First-principles data

When C10H5ClF2N2OS (P-1) is calculated with PBEsol+D3 (remark: doubtful: it includes the strain energy of another functional's geometry), the formation energy is -0.29 eV per atom.